| formula | symmetry | system | method | remark | result |
|---|---|---|---|---|---|
| amorphous In-Ga-Zn oxide (In:Ga:Zn = 2:1:3) | - | In atom (neighbours O at 2.10, 2.12, 2.20 and 2.28 Å; H at 1.79 Å; nearest metal Ga at 3.15 Å; 1.79 Å from the defect) at an O vacancy holding one H (charge -1; as H on metal; the missing O was bonded to 2 In and 2 Zn; nearest metals Zn at 1.7 Å, In at 1.8 Å, Zn at 2.0 Å, In at 2.4 Å and In at 3.5 Å) | HSE06 on r²SCAN geometries | such values missed their lab check, which had only other elements; a learned potential made the glass; it may ionize in a larger cell; metals trap two of the electrons, and in HSE06 such forms are almost never as stable as charge +1 | ¹¹⁵In NMR quadrupolar coupling parameter C_Q -156 MHz; EFG asymmetry parameter η 0.39 |
| 4-atom Sb cluster on TiN(111) capped by 1 ML O occupying the N sites of the following layer | - | without surface reaction | r²SCAN+rVV10 | this method missed its lab check; an idealized termination; the flat form isn't level | E(heaped or upright) − E(flat-lying) -1.00 eV |
| reaction MoH2Cp2* → MoH2(cyclo[CCHCHCHCH])(Cp)* + H* on Si-terminated tetragonal MoSi2(112) precovered with 4.8 I per nm² | - | A = 1.65 nm² | optB88-vdW//rev-vdW-DF2 | the same calculation in rev-vdW-DF2 missed its lab check on clean surfaces' barriers; the surface itself rearranges; the layer rearranges into a higher form than its reference, and a lower one may exist; any barrier to entering the layer is left out | transition-state energy relative to the gas-phase reactant 0.10 eV |
| wurtzite AlN | P63mc | Y on Al's site, charge +1, spin 1/2, about Cs symmetry, nucleus: Al with 4 N at 1.87 to 1.90 Å, 4.53 Å from the atom with the most spin, mean of 2 alike | PBEsol on HSE06 geometries | the isotropic part lacks core polarization | a_iso(²⁷Al) -0.49 MHz; ²⁷Al dipolar hyperfine coupling b (A∥ = a_iso + 2b) 1.66 MHz |
| cubic boron arsenide | - | point defect Cl_i, in the energetically most favorable arrangement on its migration route | DFT-PBEsol | not checked against measurements | minimum eigenvalue of the elastic dipole tensor P(q = -1), electron chemical potential at the VBM (positive for a defect that expands the host) 8.5 eV; second-largest principal value of the elastic dipole tensor Pij at q = -1 with the Fermi level at the valence band edge (positive sign for expansion) 9.4 eV; largest elastic dipole eigenvalue at charge -1, Fermi energy at the valence-band maximum (positive if the lattice expands) 40.5 eV |
| H-terminated Ge(100)-(2×1) (one H per dimer atom) | - | etch step (*Ge)2Ge(OH)2 + H2O(g) + H2O(g) → (*Ge)Ge(OH)3 + *GeH + H2O(g) (H2O breaking the Ge-Ge back bond, with a second H2O as the proton's relay; once the site has reacted with 1 H2O), in-plane cell area of 1.28 nm² | HSE06-D3(BJ)//r²SCAN+rVV10 | not checked against measurements | simultaneous adsorption energy of both reactant molecules (below zero when bound) -1.02 eV; overall reaction energy (isolated reactants to isolated products) 0.30 eV; ΔE_rxn from isolated reactants to adsorbed products (before desorption) 0.02 eV; desorption energy of the gas-phase product 0.29 eV |
| bare monoclinic HfO2(-111) | - | C atom (in C4H10N; bonded to 3 H and C; one of 2 alike) of the adsorbed product of the step SiH2(NEt2)2 → SiH2(NEt2)* + NEt2*, coverage 0.76 per nm² | HSE06 ΔSCF on r²SCAN+rVV10 geometries | not checked against measurements; the product may have lower forms | core-level C 1s binding-energy shift relative to C bonded to 3 H and C in gaseous SiH2(NEt2)2 -0.75 eV |
| cubic scandium oxide | Ia-3, No. 206 | Al_Sc–F_O, charge +1, C1 symmetry, atom: the defect's Al, with 5 O and 1 F as neighbours | HSE06 at r²SCAN's lattice | - | highest single-atom vibrational wavenumber with all other atoms frozen 423 cm⁻¹ |
| pristine Ru(0001) slab | - | band of the rock of CH3 bonded to Ru and Si (mixed with the rock of CH3 bonded to Si; the 3rd highest in wavenumber of 3 such; 3 modes per cell) at the reacting site before the step Cl* + SiMe3* → SiMe3Cl (earlier: SiMe3Cl dissociates at its bond to Cl), simulation cell of 1.0 nm² | DFT-PBEsol | not checked against measurements | infrared intensity per cell for polarization perpendicular to the surface 1.4 km/mol |
| gaseous SbF2Cl | - | name: chlorodifluoroantimony | binary-encounter-Bethe (BEB) theory on G0W0 levels//ωB97X-D3(BJ) | this method missed its lab check | total electron ionization (EI) cross-section maximum 9.17 Å² |
| pristine aluminum (111) substrate | - | surface Al atom (bonded to 8 Al, and to O of the adsorbate; 0.3 Å above the adsorbate-free surface's top heavy atom; one of 2 alike) beside the adsorbed product of the step Cu(acac)2 → Cu(acac)* + acac*, at a coverage of 0.91/nm² | RPBE ΔSCF on r²SCAN+rVV10 geometries | its lab check passed, but had no case like this; the product may have lower forms | Al 2p3/2 core-level binding energy (CLBE, Fermi-level reference, aligned to one measured peak) 73.15 eV; Al 2p3/2 BE shift from the substrate signal 0.51 eV |
| Cl* on Rh(111) with 9.9 pre-adsorbed AlCl* per nm² | - | A = 1.01 nm² | r²SCAN+rVV10//rev-vdW-DF2 | the same calculation in rev-vdW-DF2 missed its lab check on clean surfaces; the layer rearranges into a higher form than its reference, and a lower one may exist; the slab's lower magnetic state isn't used | adsorption energy E_ads (negative = bound) -1.86 eV; ΔΔE_ads vs. clean surface (positive = weaker binding) 1.95 eV |
| amorphous multicomponent oxide with In, Ga and Zn cations in a mole ratio of 5:1:6 | - | Zn atom (bonded to 4 O; 3.95 Å from the defect) at interstitial H (charge -1; as H on metal; nearest metals Zn at 1.6 Å, Zn at 1.7 Å, In at 3.1 Å, In at 3.4 Å and Zn at 3.4 Å) | LAK on r²SCAN geometries | such values missed their lab check; a learned potential made the glass; usually not the lowest form at this charge; includes a lasting rearrangement of the glass | zinc-67 quadrupolar coupling C_Q -22.8 MHz |
| bimolecular gas-phase exchange CrO2Cl2 + SiH(CH3)3 → CrH(O)2Cl + SiCl(CH3)3 | - | - | ωB97X-D3(BJ) | - | r(Si–Cl) for the bond formed in the second product 2.08 Å; Mayer bond order of the second product's new silicon–chlorine bond 1.09; q(Si) (Hirshfeld, second product) 0.39 e |
| otherwise uncovered (110) surface of InP | - | reaction H* + H* → H2(g) (recombinative desorption) at two top atoms that face each other across a trough (In-H and P-H), surface supercell of 1.47 nm² | ωB97M-V//r²SCAN+rVV10 | r2SCAN+rVV10 missed its lab check on barriers | ΔE‡ 1.11 eV; reverse barrier height with respect to the products in their adsorbed state 1.24 eV |
| reaction [Sn(C5H7O2)(H2O)2]⁺(aq) ⇌ [Sn(C5H7O2)(OH)(H2O)](aq) + H⁺(aq) | - | ligand, in any protonation state: acetylacetonate | DLPNO-CCSD(T)/CBS//B3LYP-D4 plus ωB97M-V/SMD solvation with no outer waters and a literature proton hydration energy | the same calculation in ωB97M-V/SMD missed its lab check; the method's mean absolute error on like measurements is 4.4 log units | −log₁₀ Ka (T = 25 °C) 4.8 |
| a-InGaZnO4 surface, OH coverage 6.9 nm⁻² | - | reaction O-SiCl3* + H2O → O-SiCl2(OH)* + HCl (co-reactant's ligand exchange; following O-H* + SiCl4 → O-SiCl3* + HCl; the grafted Si is bonded to one O of the surface), surface supercell of 1.16 nm² | transition-state theory on HSE06-D3(BJ)//r²SCAN+rVV10 | r2SCAN+rVV10 missed its lab check on barriers; a lower path may exist; one patch of a glass that a learned potential made | base-10 logarithm of the per-site rate (s⁻¹, per free site) of barrier crossing from the gas at 1 Torr and 100 °C -7.9; base-10 logarithm of the per-site rate (s⁻¹, per free site) of barrier crossing from the gas at 1 Torr and 200 °C -6.1; base-10 logarithm of the per-site rate (s⁻¹, per free site) of barrier crossing from the gas at 1 Torr and 300 °C -4.8; base-10 logarithm of the per-site rate (s⁻¹, per free site) of barrier crossing from the gas at 1 Torr and 400 °C -4.0; log k (base 10, s⁻¹) referenced to the adsorbed state, T = 100 °C -6.3; log k (base 10, s⁻¹) referenced to the adsorbed state, T = 200 °C -2.4 |
| interstitial Cu near the Si4O5N2/Si(001) interface | - | 0.0 Å into the Si from interface 2, bonded to 1 H + 1 N + 1 O + 2 Si at charge +1 | DFT-r2SCAN | one site in one model; shallow levels aren't counted | Fermi-level-independent charge state within the band gap of Si 1 e |
| zinc-blende GaAs | F-43m | W on Ga's site, charge -1, atom: W with 4 As at 2.42 to 2.43 Å, part of the defect | PBEsol ΔSCF on r²SCAN geometries | such values missed their lab check, which had only other elements; one k-point can split like atoms by about 0.3 eV; less sure, as charge may have moved towards the hole | W 4f core-level binding energy shift relative to interstitial W in charge state 0 -0.37 eV |
| amorphous multicomponent oxide with In, Ga and Zn cations in a mole ratio of 3:1:2 | - | O atom (bonded to 4 In; 2.96 Å from the defect) at an O vacancy with one H 3.3 Å away (charge -1; as H on metal; the missing O was bonded to 3 In and 1 Zn; the metals nearest to the vacant site are In at 1.7 Å, In at 2.1 Å, In at 2.5 Å, In at 2.7 Å and Zn at 3.7 Å) | DFT-r2SCAN | not checked against measurements; a learned potential made the glass; it may ionize in a larger cell; metals trap two of the electrons, and in HSE06 such forms are almost never as stable as charge +1; without the cell's charged background, about 0.2 eV higher per unit of positive charge; with the core hole its sign may differ | O 1s XPS binding energy shift (initial-state approximation) referenced to the mean of all O sites in the defect-free film -0.14 eV; O 1s BE shift (initial state only, same atom, defective minus pristine) 0.10 eV |
| hafnium nitride (HfN) | Fm-3m, No. 225 | point defect Cl_i, most stable site: Cl substituting for N with the N atom pushed out, Cl with 4 N and 6 Hf neighbours, N atoms relaxed off their lattice sites, HCl as Cl source, H2 released | PBEsol on rescaled r²SCAN geometries | not checked against measurements; the small cell strains the interstitial, raising its energy | heat of solution without zero-point correction 8.42 eV; zero-point-corrected dissolution energy (zero-point term from r²SCAN) 8.44 eV |
| initially bare Ir(100), after adsorbing 6.8 F per nm² | - | 1.18 nm² cell | rev-vdW-DF2//r²SCAN+rVV10 | r2SCAN+rVV10 missed its lab check on level shifts | φ 6.28 eV; Δφ vs. the unmodified surface 0.48 eV |
| amorphous In-Ga-Zn oxide (In:Ga:Zn = 1:3:6) | - | Zn atom (bonded to 4 O at 1.93 to 2.05 Å), defect-free, quenched sample 8 | DFT-r2SCAN | such values missed their lab check; a learned potential made the glass | zinc-67 quadrupolar coupling C_Q -17.8 MHz; EFG asymmetry parameter η 0.82 |
| non-polar orthorhombic (Pbcn) Hf0.25Zr0.75O2 with Ti on 3.12% of the cation sites | - | stress-free, one quasi-random Zr24Hf7TiO64 cell | HSE06 on r²SCAN+rVV10 geometries | not checked against measurements | E − E_Pca2_1 23.3 meV per formula unit |